Computed values

- Mo(110) (bare) vs. AlN(0001) (top Al atoms: 75% NH2, 25% NH3), initial uptake of MoCl5 after the inhibitor 3-hexyne (100 Pa; a full layer wherever it stays), P_prec = 10 Pa: transition-state theory on r²SCAN+rVV10 (no better than guessing on published processes) (remark: this method missed its lab check on sticking probabilities; first steps on ideal surfaces, not a film's selectivity; the limits are for a further step that takes 1 s or no time; this approach missed its lab check on selectivity; uptake on AlN may be too low; uptake on Mo(110) is rough) lower limit of the common logarithm of the Mo(110)-to-AlN uptake-rate ratio at 400 °C 1.2, lower limit of the common logarithm of the Mo(110)-to-AlN uptake-rate ratio at 550 °C -1.4, upper bound of log_10(r_Mo(110)/r_AlN), r = uptake rate, at 400 °C 3.6, upper bound of log_10(r_Mo(110)/r_AlN), r = uptake rate, at 550 °C 3.8